Calculated properties

Crystal & Symmetry & System & Theory & Remark & Result \\
\hline
zinc-blende GaAs & F-43m & Ti migration by the interstitial mechanism, path: the lowest for long-range travel, charge +2 & PBEsol & the same calculation in r2SCAN missed its lab check & ΔVm (> 0 if the migration barrier rises under compression) 11.7 Å³; dE_m/dε for in-plane biaxial strain, (001) plane (ε > 0 in tension, min. over orientations) -77 meV/%; strain derivative of the migration barrier for biaxial strain in the (001) plane (tensile positive), maximum over orientations -46 meV/%; minimum strain derivative of the migration barrier over orientations, uniaxial stress along [110] (tensile strain positive) -38 meV/%; highest change in migration barrier per unit tensile strain over all orientations, uniaxial stress along [110] -19 meV/% \\
HfO2 & Pca21 & Ag hopping between interstitial positions, path: the lowest for long-range travel along one line, charge 0 & r2SCAN & a rival form or path lies close; not checked against measurements & ΔVm (> 0 if the migration barrier rises under compression) 2.8 Å³ \\
beta-Ga2O3 & C2/m & S hopping between interstitial positions, path: the lowest for long-range travel along one line, charge 0 & r2SCAN & a rival form or path lies close; not checked against measurements & ΔVm (> 0 if the migration barrier rises under compression) -3.0 Å³; dE_m/dε for in-plane biaxial strain, (001) plane (ε > 0 in tension) 100 meV/%; strain derivative of the migration barrier for uniaxial stress along [100] (tensile strain positive) 9 meV/% \\
W & Im-3m & Co migration by the vacancy mechanism, path: the lowest for long-range travel, on W's site, paired with a vacancy of W & r2SCAN & the same calculation in PBEsol missed its lab check & ΔVm (> 0 if the migration barrier rises under compression) 0.0 Å³; dE_m/dε for in-plane biaxial strain, (110) plane (ε > 0 in tension, min. over orientations) -53 meV/%; strain derivative of the migration barrier for biaxial strain in the (110) plane (tensile positive), maximum over orientations 57 meV/%; minimum strain derivative of the migration barrier over orientations, uniaxial stress along [100] (tensile strain positive) -3 meV/%; highest change in migration barrier per unit tensile strain over all orientations, uniaxial stress along [100] 2 meV/% \\